Computed values

Compound & Symmetry & System & Theory & Remark & Result \\
\hline
bixbyite In2O3 & Ia-3 & Os on In's site, on the In site with 6 O neighbours at a mean 2.18 Å, net spin 3 μB at charge +2 and 2 μB at charge +1 & HISS & such values missed their lab check & Franck–Condon relaxation energy in charge state +2 after a vertical transition from charge state +1 0.88 eV; S (q = +2, from the q = +1 geometry) 17; accepting-mode phonon energy ħΩ for charge state +2, along the +2/+1 configuration coordinate 47 meV; Franck–Condon relaxation energy in charge state +1 after a vertical transition from charge state +2 0.85 eV; S (q = +1, from the q = +2 geometry) 17; accepting-mode phonon energy ħΩ for charge state +1, along the +2/+1 configuration coordinate 45 meV \\
alpha-quartz silicon dioxide & P3$_2$21 & substitutional C on the O site paired with K in an interstitial position, total magnetic moment 0 μB for q = +3 and 1 μB for q = +2 & DD-r²SCAN & it has rearranged away from the named sites; the same atoms are lower as another defect; the pair isn't bound at some charges; an unsure charge correction; such values missed their lab check & Franck–Condon relaxation energy in charge state +3 after a vertical transition from charge state +2 2.22 eV; Franck–Condon relaxation energy in charge state +2 after a vertical transition from charge state +3 2.44 eV \\
monoclinic ZrO2 & P21/c & Se on O's site, on the O site with 3 Zr neighbours at a mean 2.09 Å, net spin 0 μB at charge +2 and 1 μB at charge +1, in a metastable form at charge +2 & r2SCAN meta-GGA & it has rearranged away from the named sites; one charge is never the lowest (negative U); such values missed their lab check & Franck–Condon relaxation energy in charge state +2 after a vertical transition from charge state +1 1.70 eV; S (q = +2, from the q = +1 geometry) 49; accepting-mode phonon energy ħΩ for charge state +2, along the +2/+1 configuration coordinate 31 meV; Franck–Condon relaxation energy in charge state +1 after a vertical transition from charge state +2 1.90 eV; S (q = +1, from the q = +2 geometry) 81; accepting-mode phonon energy ħΩ for charge state +1, along the +2/+1 configuration coordinate 21 meV \\
beta-trisilicon tetranitride & - & substitutional B on the Si site paired with substitutional C on the N site, N site, CN = 3 (Si), d$_{avg}$ = 1.73 Å, M = 1 μB (q = +1), 0 μB (q = 0) & HISS & such values missed their lab check & Franck–Condon relaxation energy in charge state +1 after a vertical transition from charge state 0 2.18 eV; S (q = +1, from the q = 0 geometry) 39; accepting-mode phonon energy ħΩ for charge state +1, along the +1/0 configuration coordinate 53 meV; Franck–Condon relaxation energy in charge state 0 after a vertical transition from charge state +1 1.59 eV; S (q = 0, from the q = +1 geometry) 21; accepting-mode phonon energy ħΩ for charge state 0, along the +1/0 configuration coordinate 71 meV \\
ordered Hf$_{0.5}$Zr$_{0.5}$O$_2$ & Pc & substitutional Au on the Hf site, total magnetic moment 0 μB for q = -1 and 1 μB for q = -2 & DD-r²SCAN & such values missed their lab check & Franck–Condon relaxation energy in charge state -1 after a vertical transition from charge state -2 1.29 eV; S (q = -1, from the q = -2 geometry) 24; accepting-mode phonon energy ħΩ for charge state -1, along the -1/-2 configuration coordinate 49 meV; Franck–Condon relaxation energy in charge state -2 after a vertical transition from charge state -1 1.38 eV; S (q = -2, from the q = -1 geometry) 28; accepting-mode phonon energy ħΩ for charge state -2, along the -1/-2 configuration coordinate 45 meV \\
A-type lanthanum(III) oxide & - & substitutional Sr on the La site, total magnetic moment 1 μB for q = 0 and 0 μB for q = -1 & DD-r²SCAN & the same atoms are lower as another defect; from an extrapolated curve; such values missed their lab check & Franck–Condon relaxation energy in charge state 0 after a vertical transition from charge state -1 1.03 eV; S (q = 0, from the q = -1 geometry) 38 \\
m-hafnium dioxide & - & substitutional Mg on the Hf site paired with substitutional Ti on the Hf site, total magnetic moment 1 μB for q = -1 and 0 μB for q = -2 & DD-r²SCAN & one charge is never the lowest (negative U); from an extrapolated curve; such values missed their lab check & Franck–Condon relaxation energy in charge state -1 after a vertical transition from charge state -2 1.33 eV; S (q = -1, from the q = -2 geometry) 39 \\
sphalerite zinc telluride & - & Te vacancy defect, total magnetic moment 1 μB for q = +1 and 0 μB for q = 0 & DD-r²SCAN & one charge is never the lowest (negative U); from an extrapolated curve; such values missed their lab check & Franck–Condon relaxation energy in charge state +1 after a vertical transition from charge state 0 0.81 eV \\
4H-SiC & P63mc & Mg on Si's site next to P on C's site, on the quasi-cubic site of C and the quasi-cubic site of Si, net spin 3 μB at charge +2 and 2 μB at charge +1 & DD-r²SCAN & the spin is unsure; such values missed their lab check & Franck–Condon relaxation energy in charge state +2 after a vertical transition from charge state +1 0.38 eV; S (q = +2, from the q = +1 geometry) 6.1; accepting-mode phonon energy ħΩ for charge state +2, along the +2/+1 configuration coordinate 54 meV; Franck–Condon relaxation energy in charge state +1 after a vertical transition from charge state +2 0.42 eV; S (q = +1, from the q = +2 geometry) 6.4; accepting-mode phonon energy ħΩ for charge state +1, along the +2/+1 configuration coordinate 59 meV \\
cubic diamond (carbon) & - & N in an interstitial position, total magnetic moment 0 μB for q = +1 and 1 μB for q = 0 & HISS & such values missed their lab check & Franck–Condon relaxation energy in charge state +1 after a vertical transition from charge state 0 0.11 eV; S (q = +1, from the q = 0 geometry) 1.2; accepting-mode phonon energy ħΩ for charge state +1, along the +1/0 configuration coordinate 91 meV; Franck–Condon relaxation energy in charge state 0 after a vertical transition from charge state +1 0.12 eV; S (q = 0, from the q = +1 geometry) 1.3; accepting-mode phonon energy ħΩ for charge state 0, along the +1/0 configuration coordinate 96 meV \\
zinc-blende GaAs & F-43m & interstitial N, net spin 1 μB at charge 0 and 0 μB at charge -1 & HISS & such values missed their lab check & Franck–Condon relaxation energy in charge state 0 after a vertical transition from charge state -1 0.43 eV; S (q = 0, from the q = -1 geometry) 40; accepting-mode phonon energy ħΩ for charge state 0, along the 0/-1 configuration coordinate 11 meV; Franck–Condon relaxation energy in charge state -1 after a vertical transition from charge state 0 0.45 eV; S (q = -1, from the q = 0 geometry) 25; accepting-mode phonon energy ħΩ for charge state -1, along the 0/-1 configuration coordinate 17 meV \\
sinoite (disilicon dinitride oxide) & - & O-on-N antisite, N↑ − N↓ equivalent to 0 μB at q = -1 and 1 μB at q = -2, higher-lying local minimum at q = -1 & HISS & one charge is never the lowest (negative U); such values missed their lab check & Franck–Condon relaxation energy in charge state -1 after a vertical transition from charge state -2 1.99 eV; S (q = -1, from the q = -2 geometry) 59; accepting-mode phonon energy ħΩ for charge state -1, along the -1/-2 configuration coordinate 31 meV; accepting-mode phonon energy ħΩ for charge state -2, along the -1/-2 configuration coordinate 33 meV; FWHM at 0 K of the luminescence from hole capture by a centre of charge -2 0.55 eV \\
indium gallium zinc oxide & P2/m & substitutional Si on the Ga site paired with a Ga vacancy defect, cation-ordered structure, total magnetic moment 1 μB for q = -1 and 0 μB for q = -2, metastable configuration at q = -1 & HISS & one charge is never the lowest (negative U); such values missed their lab check & Franck–Condon relaxation energy in charge state -1 after a vertical transition from charge state -2 1.16 eV; S (q = -1, from the q = -2 geometry) 42; accepting-mode phonon energy ħΩ for charge state -1, along the -1/-2 configuration coordinate 23 meV; Franck–Condon relaxation energy in charge state -2 after a vertical transition from charge state -1 1.42 eV; S (q = -2, from the q = -1 geometry) 45; accepting-mode phonon energy ħΩ for charge state -2, along the -1/-2 configuration coordinate 28 meV \\
zinc-blende gallium(III) phosphide & - & substitutional Ta on the Ga site, total magnetic moment 0 μB for q = +2 and 1 μB for q = +1 & r2SCAN meta-GGA & such values missed their lab check & Franck–Condon relaxation energy in charge state +2 after a vertical transition from charge state +1 0.11 eV; S (q = +2, from the q = +1 geometry) 4.2; accepting-mode phonon energy ħΩ for charge state +2, along the +2/+1 configuration coordinate 24 meV; Franck–Condon relaxation energy in charge state +1 after a vertical transition from charge state +2 0.12 eV; S (q = +1, from the q = +2 geometry) 4.2; accepting-mode phonon energy ħΩ for charge state +1, along the +2/+1 configuration coordinate 25 meV \\
monoclinic gallia & - & substitutional C on the O site paired with an O vacancy defect, first O site 3-coordinate by Ga, mean 1.91 Å, second O site 4-coordinate by Ga, mean 2.01 Å, spin-only moments 1 μB (charge +1) and 0 μB (charge 0), charge 0 in a higher-lying local minimum & r2SCAN meta-GGA & one charge is never the lowest (negative U); a lower electronic state was found; such values missed their lab check & Franck–Condon relaxation energy in charge state +1 after a vertical transition from charge state 0 1.43 eV; S (q = +1, from the q = 0 geometry) 46; accepting-mode phonon energy ħΩ for charge state +1, along the +1/0 configuration coordinate 27 meV; Franck–Condon relaxation energy in charge state 0 after a vertical transition from charge state +1 0.92 eV; S (q = 0, from the q = +1 geometry) 31; accepting-mode phonon energy ħΩ for charge state 0, along the +1/0 configuration coordinate 23 meV \\
cubic scandium(III) oxide & Ia$\bar{3}$ & substitutional Zr on the Sc site, Sc site, CN = 6 (O), d$_{avg}$ = 2.12 Å, M = 1 μB (q = 0), 0 μB (q = -1) & HSE06 hybrid DFT & one charge is never the lowest (negative U); such values missed their lab check & Franck–Condon relaxation energy in charge state 0 after a vertical transition from charge state -1 1.05 eV; S (q = 0, from the q = -1 geometry) 23; accepting-mode phonon energy ħΩ for charge state 0, along the 0/-1 configuration coordinate 39 meV; Franck–Condon relaxation energy in charge state -1 after a vertical transition from charge state 0 0.92 eV; S (q = -1, from the q = 0 geometry) 20; accepting-mode phonon energy ħΩ for charge state -1, along the 0/-1 configuration coordinate 39 meV \\
rutile (titania) & - & substitutional Tc on the Ti site, total magnetic moment 3 μB for q = 0 and 2 μB for q = -1 & HSE06 hybrid DFT & depends on the cell's size; such values missed their lab check & Franck–Condon relaxation energy in charge state 0 after a vertical transition from charge state -1 0.91 eV; S (q = 0, from the q = -1 geometry) 23; accepting-mode phonon energy ħΩ for charge state 0, along the 0/-1 configuration coordinate 33 meV; accepting-mode phonon energy ħΩ for charge state -1, along the 0/-1 configuration coordinate 32 meV \\
wurtzite GaN & P63mc & Li on Ga's site next to Sc on Ga's site, net spin 2 μB at charge 0 and 1 μB at charge -1 & DD-r²SCAN & the spin is unsure; from an extrapolated curve; such values missed their lab check & Franck–Condon relaxation energy in charge state 0 after a vertical transition from charge state -1 0.59 eV; S (q = 0, from the q = -1 geometry) 14 \\
diamond cubic Si & Fd-3m & N on Si's site next to interstitial Ni, net spin 0 μB at charge +1 and 1 μB at charge 0, in a metastable form at charge 0 & HSE06 hybrid DFT & a lower electronic state was found; such values missed their lab check & Franck–Condon relaxation energy in charge state +1 after a vertical transition from charge state 0 0.34 eV; S (q = +1, from the q = 0 geometry) 18; accepting-mode phonon energy ħΩ for charge state +1, along the +1/0 configuration coordinate 19 meV; Franck–Condon relaxation energy in charge state 0 after a vertical transition from charge state +1 0.25 eV; S (q = 0, from the q = +1 geometry) 14; accepting-mode phonon energy ħΩ for charge state 0, along the +1/0 configuration coordinate 17 meV \\
diamond-cubic germanium & Fd$\bar{3}$m & substitutional Al paired with substitutional Al, total magnetic moment 1 μB for q = -1 and 0 μB for q = -2 & DD-r²SCAN & the pair isn't bound at some charges; from an extrapolated curve; such values missed their lab check & Franck–Condon relaxation energy in charge state -1 after a vertical transition from charge state -2 0.11 eV; S (q = -1, from the q = -2 geometry) 6.8 \\
wurtzite AlN & P63mc & Ca on Al's site next to interstitial H, net spin 0 μB at charge 0 and 1 μB at charge -1, in a metastable form at charge -1 & r2SCAN meta-GGA & one charge is never the lowest (negative U); from an extrapolated curve; such values missed their lab check & Franck–Condon relaxation energy in charge state -1 after a vertical transition from charge state 0 1.82 eV \\
magnesia & Fm$\bar{3}$m & substitutional Hf on the Mg site, total magnetic moment 1 μB for q = +1 and 2 μB for q = 0 & r2SCAN meta-GGA & from an extrapolated curve; such values missed their lab check & Franck–Condon relaxation energy in charge state 0 after a vertical transition from charge state +1 1.16 eV; S (q = 0, from the q = +1 geometry) 18 \\
zinc-blende GaSb & F-43m & vacancy of Sb, net spin 1 μB at charge 0 and 0 μB at charge -1 & HSE06 hybrid DFT & one charge is never the lowest (negative U); the same atoms are lower as another defect; from an extrapolated curve; such values missed their lab check & Franck–Condon relaxation energy in charge state 0 after a vertical transition from charge state -1 0.37 eV \\
tetragonal germanium oxide & - & substitutional W on the Ge site, total magnetic moment 0 μB for q = +2 and 1 μB for q = +1 & r2SCAN meta-GGA & such values missed their lab check & Franck–Condon relaxation energy in charge state +2 after a vertical transition from charge state +1 0.79 eV; S (q = +2, from the q = +1 geometry) 12; accepting-mode phonon energy ħΩ for charge state +2, along the +2/+1 configuration coordinate 55 meV; Franck–Condon relaxation energy in charge state +1 after a vertical transition from charge state +2 0.81 eV; S (q = +1, from the q = +2 geometry) 12; accepting-mode phonon energy ħΩ for charge state +1, along the +2/+1 configuration coordinate 56 meV \\
rutile SnO2 & P42/mnm & C on O's site, net spin 0 μB at charge +4 and 1 μB at charge +3, in a metastable form at charge +3 & r2SCAN meta-GGA & it has rearranged away from the named sites; one charge is never the lowest (negative U); the same atoms are lower as another defect; from an extrapolated curve; such values missed their lab check & Franck–Condon relaxation energy in charge state +3 after a vertical transition from charge state +4 0.56 eV; S (q = +3, from the q = +4 geometry) 23 \\
zinc-blende SiGe & F-43m & vacancy of Si next to interstitial F, an ordered alloy, net spin 1 μB at charge 0 and 2 μB at charge -1 & r2SCAN meta-GGA & the same atoms are lower as another defect; the spin is unsure; from an extrapolated curve; such values missed their lab check & Franck–Condon relaxation energy in charge state 0 after a vertical transition from charge state -1 0.08 eV; S (q = 0, from the q = -1 geometry) 6.3 \\
cubic boron monoarsenide & - & As-on-B antisite, total magnetic moment 1 μB for q = +1 and 0 μB for q = 0 & DD-r²SCAN & such values missed their lab check & Franck–Condon relaxation energy in charge state +1 after a vertical transition from charge state 0 0.06 eV; S (q = +1, from the q = 0 geometry) 1.8; accepting-mode phonon energy ħΩ for charge state +1, along the +1/0 configuration coordinate 32 meV; Franck–Condon relaxation energy in charge state 0 after a vertical transition from charge state +1 0.06 eV; S (q = 0, from the q = +1 geometry) 1.8; accepting-mode phonon energy ħΩ for charge state 0, along the +1/0 configuration coordinate 31 meV \\
cubic yttrium(III) oxide & Ia$\bar{3}$ & substitutional Zr on the Y site, at the Y site with 6 O neighbors (average distance 2.28 Å), spin moment 0 μB in the +1 charge state and 1 μB in the 0 charge state, with the +1 charge state in a metastable structure & DD-r²SCAN & such values missed their lab check & Franck–Condon relaxation energy in charge state +1 after a vertical transition from charge state 0 1.29 eV; S (q = +1, from the q = 0 geometry) 29; accepting-mode phonon energy ħΩ for charge state +1, along the +1/0 configuration coordinate 41 meV; accepting-mode phonon energy ħΩ for charge state 0, along the +1/0 configuration coordinate 39 meV \\
B4 zinc(II) oxide & - & substitutional Ga on the Zn site paired with a Zn vacancy defect, total magnetic moment 2 μB for q = +1 and 1 μB for q = 0 & r2SCAN meta-GGA & less sure for a partly filled level; one charge would lose its carrier to a band; such values missed their lab check & Franck–Condon relaxation energy in charge state +1 after a vertical transition from charge state 0 0.24 eV; S (q = +1, from the q = 0 geometry) 4.0; accepting-mode phonon energy ħΩ for charge state +1, along the +1/0 configuration coordinate 28 meV; Franck–Condon relaxation energy in charge state 0 after a vertical transition from charge state +1 0.24 eV; S (q = 0, from the q = +1 geometry) 4.0; accepting-mode phonon energy ħΩ for charge state 0, along the +1/0 configuration coordinate 29 meV \\
theta-aluminium oxide & - & substitutional Si on the Al site, Al site, CN = 4 (O), d$_{avg}$ = 1.77 Å, M = 1 μB (q = 0), 0 μB (q = -1) & HSE06 hybrid DFT & one charge is never the lowest (negative U); such values missed their lab check & Franck–Condon relaxation energy in charge state 0 after a vertical transition from charge state -1 1.94 eV; S (q = 0, from the q = -1 geometry) 27; accepting-mode phonon energy ħΩ for charge state 0, along the 0/-1 configuration coordinate 66 meV; accepting-mode phonon energy ħΩ for charge state -1, along the 0/-1 configuration coordinate 69 meV; FWHM at 0 K of the luminescence from hole capture by a centre of charge -1 0.90 eV \\